First-principles data

low-density a-InGaZnO4 (ρ = 5.24 g/cm³), O atom (neighbours Ga at 2.00 Å (which has 5 O), Ga at 2.02 Å (4 O), In at 2.25 Å (4 O), In at 2.27 Å (3 O); 3.01 Å from the defect) at an O vacancy holding one H (charge 0; as H on metal; the missing O was bonded to 2 In and 2 Zn; nearest metals In at 1.8 Å, In at 2.2 Å, Zn at 2.3 Å, Zn at 2.5 Å and Ga at 4.0 Å) / r²SCAN (remark: not checked against measurements; a learned potential made the glass; this form is never the stable one in HSE06) / ¹⁷O isotropic hfcc -137 MHz / ¹⁷O hyperfine coupling A_xx (smallest-magnitude principal value) -119 MHz / intermediate-magnitude ¹⁷O A-tensor principal component -120 MHz / largest-magnitude principal component of the oxygen-17 hyperfine interaction -172 MHz
a-InGaZnO (In:Ga:Zn = 3:2:1), O atom (neighbours Ga at 1.82 Å (which has 3 O), In at 2.14 Å (6 O), In at 2.17 Å (6 O); 2.98 Å from the defect) at an O vacancy (charge +1; the missing O was bonded to 1 In and 2 Ga; nearest metals Ga at 1.8 Å, Ga at 2.1 Å, In at 2.6 Å, Ga at 3.3 Å and Zn at 3.6 Å) / LAK on r2SCAN geometries (remark: not checked against measurements; a learned potential made the glass; it may ionize in a larger cell; this form is never the stable one in HSE06) / ¹⁷O isotropic hfcc -41.9 MHz / ¹⁷O hyperfine coupling A_xx (smallest-magnitude principal value) -33.8 MHz / intermediate-magnitude ¹⁷O A-tensor principal component -34.0 MHz / largest-magnitude principal component of the oxygen-17 hyperfine interaction -57.8 MHz
a-InGaZnO (In:Ga:Zn = 3:1:2), O atom (neighbours Ga at 1.84 Å (which has 4 O), In at 2.08 Å (5 O), In at 2.23 Å (6 O); 3.3 Å from the defect) at an O vacancy holding one H (charge 0; as H on metal; the missing O was bonded to 2 In, 1 Ga and 1 Zn; nearest metals Zn at 1.9 Å, Ga at 2.0 Å, In at 2.1 Å, In at 2.2 Å and Ga at 3.7 Å) / HSE06 on r2SCAN geometries (remark: not checked against measurements; a learned potential made the glass; it may ionize in a larger cell; this form is never the stable one in HSE06) / ¹⁷O isotropic hfcc -52.5 MHz / ¹⁷O hyperfine coupling A_xx (smallest-magnitude principal value) -46.2 MHz / intermediate-magnitude ¹⁷O A-tensor principal component -46.4 MHz / largest-magnitude principal component of the oxygen-17 hyperfine interaction -64.8 MHz
a-InGaZnO (In:Ga:Zn = 1:3:2), O atom (neighbours Ga at 1.85 Å (which has 4 O), Zn at 2.07 Å (5 O), In at 2.09 Å (5 O); 2.71 Å from the defect) at an O vacancy (charge +1; the missing O was bonded to 2 In, 1 Ga and 1 Zn; nearest metals In at 2.1 Å, Zn at 2.2 Å, In at 2.4 Å, Ga at 3.0 Å and Zn at 3.1 Å) / LAK on r2SCAN geometries (remark: not checked against measurements; a learned potential made the glass; this form is never the stable one in HSE06) / ¹⁷O isotropic hfcc -85.0 MHz / ¹⁷O hyperfine coupling A_xx (smallest-magnitude principal value) -76.0 MHz / intermediate-magnitude ¹⁷O A-tensor principal component -77.0 MHz / largest-magnitude principal component of the oxygen-17 hyperfine interaction -101 MHz
amorphous In-Ga-Zn oxide (In:Ga:Zn = 1:1:2), O atom (neighbours Zn at 1.95 Å (which has 4 O), Zn at 1.98 Å (4 O), Zn at 1.98 Å (4 O), In at 2.24 Å (4 O); 3.75 Å from the defect) at an O vacancy (charge +1; the missing O was bonded to 2 In and 1 Ga; nearest metals In at 2.1 Å, Ga at 2.5 Å, In at 2.6 Å, Zn at 3.1 Å and In at 4.0 Å) / r²SCAN (remark: not checked against measurements; a learned potential made the glass; this form is never the stable one in HSE06) / ¹⁷O isotropic hfcc -64.6 MHz / ¹⁷O hyperfine coupling A_xx (smallest-magnitude principal value) -51.3 MHz / intermediate-magnitude ¹⁷O A-tensor principal component -51.4 MHz / largest-magnitude principal component of the oxygen-17 hyperfine interaction -91.2 MHz
a-InGaZnO (In:Ga:Zn = 2:1:2), O atom (neighbours Zn at 1.99 Å (which has 4 O), In at 2.10 Å (5 O), In at 2.17 Å (6 O), In at 2.18 Å (5 O); 2.84 Å from the defect) at an O vacancy (charge +1; the missing O was bonded to 2 In and 1 Zn; nearest metals In at 2.0 Å, In at 2.1 Å, Zn at 2.3 Å, Zn at 2.9 Å and Ga at 3.6 Å) / r²SCAN (remark: not checked against measurements; a learned potential made the glass; it may ionize in a larger cell; this form is never the stable one in HSE06) / ¹⁷O isotropic hfcc -66.0 MHz / ¹⁷O hyperfine coupling A_xx (smallest-magnitude principal value) -59.0 MHz / intermediate-magnitude ¹⁷O A-tensor principal component -59.3 MHz / largest-magnitude principal component of the oxygen-17 hyperfine interaction -79.6 MHz
amorphous gallium zinc oxide with an atomic Ga:Zn ratio of 1:2, O atom (neighbours Ga at 1.81 Å (which has 4 O), Zn at 1.86 Å (2 O), Zn at 1.96 Å (4 O); 5.73 Å from the defect) at an O vacancy holding one H (charge 0; as H on metal; the missing O was bonded to 1 Ga and 2 Zn; nearest metals Ga at 1.8 Å, Zn at 1.9 Å, Zn at 2.1 Å, Zn at 3.0 Å and Ga at 3.4 Å) / HSE06 on r2SCAN geometries (remark: not checked against measurements; a learned potential made the glass; this form is never the stable one in HSE06) / ¹⁷O isotropic hfcc -40.6 MHz / ¹⁷O hyperfine coupling A_xx (smallest-magnitude principal value) -31.1 MHz / intermediate-magnitude ¹⁷O A-tensor principal component -31.5 MHz / largest-magnitude principal component of the oxygen-17 hyperfine interaction -59.1 MHz
amorphous Ga-Zn oxide (Ga:Zn = 5:1), O atom (neighbours Ga at 1.87 Å (which has 3 O), Ga at 1.88 Å (5 O), Ga at 1.95 Å (5 O); 2.82 Å from the defect) at an O vacancy holding one H (charge 0; as H on metal; the missing O was bonded to 3 Ga; nearest metals Ga at 1.7 Å, Ga at 1.8 Å, Ga at 2.0 Å, Ga at 3.2 Å and Ga at 3.5 Å) / r²SCAN (remark: not checked against measurements; a learned potential made the glass; this form is never the stable one in HSE06) / ¹⁷O isotropic hfcc -80.1 MHz / ¹⁷O hyperfine coupling A_xx (smallest-magnitude principal value) -72.4 MHz / intermediate-magnitude ¹⁷O A-tensor principal component -72.7 MHz / largest-magnitude principal component of the oxygen-17 hyperfine interaction -95.3 MHz
a-InGaZnO (In:Ga:Zn = 5:1:6), O atom (neighbours Zn at 1.98 Å (which has 4 O), Zn at 2.00 Å (4 O), In at 2.14 Å (4 O), In at 2.23 Å (6 O); 3.18 Å from the defect) at an O vacancy (charge +1; the missing O was bonded to 2 In and 2 Zn; nearest metals In at 1.7 Å, In at 2.1 Å, Zn at 2.4 Å, Zn at 2.7 Å and Zn at 2.9 Å) / r²SCAN (remark: not checked against measurements; a learned potential made the glass; it may ionize in a larger cell; this form is never the stable one in HSE06) / ¹⁷O isotropic hfcc -47.5 MHz / ¹⁷O hyperfine coupling A_xx (smallest-magnitude principal value) -35.9 MHz / intermediate-magnitude ¹⁷O A-tensor principal component -36.0 MHz / largest-magnitude principal component of the oxygen-17 hyperfine interaction -70.7 MHz
amorphous In-Ga oxide (In:Ga = 1:1), O atom (neighbours In at 2.11 Å (which has 5 O), In at 2.21 Å (5 O), In at 2.21 Å (6 O), In at 2.34 Å (7 O); 2.97 Å from the defect) at an O vacancy holding two H (charge +1; as H2; the missing O was bonded to 1 In and 2 Ga; nearest metals Ga at 1.8 Å, In at 2.1 Å, Ga at 3.0 Å, Ga at 3.0 Å and Ga at 3.2 Å) / r²SCAN (remark: not checked against measurements; a learned potential made the glass; it may ionize in a larger cell; this form is never the stable one in HSE06) / ¹⁷O isotropic hfcc -85.0 MHz / ¹⁷O hyperfine coupling A_xx (smallest-magnitude principal value) -71.0 MHz / intermediate-magnitude ¹⁷O A-tensor principal component -72.0 MHz / largest-magnitude principal component of the oxygen-17 hyperfine interaction -111 MHz
a-InGaZnO (In:Ga:Zn = 1:3:6), O atom (neighbours Ga at 1.78 Å (which has 3 O), Ga at 1.85 Å (4 O), Zn at 2.10 Å (5 O); 3.04 Å from the defect) at an O vacancy (charge +1; the missing O was bonded to 1 Ga and 3 Zn; nearest metals Ga at 1.8 Å, Zn at 1.9 Å, Zn at 2.1 Å, Zn at 2.6 Å and Ga at 3.1 Å) / r²SCAN (remark: not checked against measurements; a learned potential made the glass; this form is never the stable one in HSE06) / ¹⁷O isotropic hfcc -25.0 MHz / ¹⁷O hyperfine coupling A_xx (smallest-magnitude principal value) -15.3 MHz / intermediate-magnitude ¹⁷O A-tensor principal component -15.5 MHz / largest-magnitude principal component of the oxygen-17 hyperfine interaction -44.3 MHz
a-InGaZnO (In:Ga:Zn = 1:2:1), O atom (neighbours Ga at 1.86 Å (which has 3 O), Ga at 1.96 Å (4 O), In at 2.17 Å (6 O), Zn at 2.34 Å (5 O); 3.02 Å from the defect) at an O vacancy (charge +1; the missing O was bonded to 1 In, 2 Ga and 1 Zn; nearest metals Ga at 1.8 Å, Zn at 2.3 Å, Ga at 2.4 Å, In at 2.5 Å and Ga at 3.6 Å) / LAK on r2SCAN geometries (remark: not checked against measurements; a learned potential made the glass; this form is never the stable one in HSE06) / ¹⁷O isotropic hfcc -42.9 MHz / ¹⁷O hyperfine coupling A_xx (smallest-magnitude principal value) -31.7 MHz / intermediate-magnitude ¹⁷O A-tensor principal component -32.3 MHz / largest-magnitude principal component of the oxygen-17 hyperfine interaction -64.8 MHz
amorphous gallium zinc oxide with an atomic Ga:Zn ratio of 1:1, O atom (neighbours Ga at 1.81 Å (which has 4 O), Ga at 1.82 Å (3 O), Zn at 2.00 Å (5 O); 3.13 Å from the defect) at an O vacancy (charge +1; the missing O was bonded to 2 Ga and 1 Zn; nearest metals Ga at 1.9 Å, Zn at 2.2 Å, Ga at 2.9 Å, Ga at 3.0 Å and Ga at 3.6 Å) / LAK on r2SCAN geometries (remark: not checked against measurements; a learned potential made the glass; this form is never the stable one in HSE06) / ¹⁷O isotropic hfcc -40.6 MHz / ¹⁷O hyperfine coupling A_xx (smallest-magnitude principal value) -23.6 MHz / intermediate-magnitude ¹⁷O A-tensor principal component -23.9 MHz / largest-magnitude principal component of the oxygen-17 hyperfine interaction -74.2 MHz
non-crystalline Ga2O3, O atom (neighbours Ga at 1.84 Å (which has 5 O), Ga at 1.87 Å (5 O), Ga at 1.90 Å (3 O); 3.86 Å from the defect) at an O vacancy holding one H (charge 0; as H on metal; the missing O was bonded to 3 Ga; nearest metals Ga at 1.8 Å, Ga at 2.0 Å, Ga at 2.2 Å, Ga at 3.2 Å and Ga at 3.3 Å) / LAK on r2SCAN geometries (remark: not checked against measurements; a learned potential made the glass; this form is never the stable one in HSE06) / ¹⁷O isotropic hfcc -53.8 MHz / ¹⁷O hyperfine coupling A_xx (smallest-magnitude principal value) -45.2 MHz / intermediate-magnitude ¹⁷O A-tensor principal component -45.3 MHz / largest-magnitude principal component of the oxygen-17 hyperfine interaction -70.9 MHz
amorphous indium gallium oxide with an atomic In:Ga ratio of 1:2, O atom (neighbours Ga at 1.87 Å (which has 4 O), Ga at 1.91 Å (4 O), Ga at 1.98 Å (4 O); H at 2.28 Å; 2.28 Å from the defect) at interstitial H (charge 0; as H on metal; nearest metals Ga at 2.1 Å, Ga at 2.5 Å, In at 2.5 Å, Ga at 2.6 Å and Ga at 3.1 Å) / r²SCAN (remark: a learned potential made the glass; this form is never the stable one in HSE06) / ¹⁷O isotropic hfcc -33.9 MHz / ¹⁷O hyperfine coupling A_xx (smallest-magnitude principal value) -21.1 MHz / intermediate-magnitude ¹⁷O A-tensor principal component -21.5 MHz / largest-magnitude principal component of the oxygen-17 hyperfine interaction -59.2 MHz
amorphous gallium zinc oxide with an atomic Ga:Zn ratio of 2:1, O atom (neighbours Ga at 1.84 Å (which has 4 O), Ga at 1.85 Å (3 O), Zn at 1.97 Å (4 O); 2.59 Å from the defect) at an O vacancy (charge +1; the missing O was bonded to 2 Ga and 1 Zn; nearest metals Ga at 1.8 Å, Zn at 2.4 Å, Ga at 3.0 Å, Ga at 3.1 Å and Ga at 3.2 Å) / r²SCAN (remark: not checked against measurements; a learned potential made the glass; this form is never the stable one in HSE06) / ¹⁷O isotropic hfcc -62.2 MHz / ¹⁷O hyperfine coupling A_xx (smallest-magnitude principal value) -49.7 MHz / intermediate-magnitude ¹⁷O A-tensor principal component -50.4 MHz / largest-magnitude principal component of the oxygen-17 hyperfine interaction -86.5 MHz